{"formula": "Mg6Pd2Zn", "sg": "P-3m1", "xc": "TM", "density of states within about 0.2 eV of the Fermi level [states/eV per atom]": 0.276}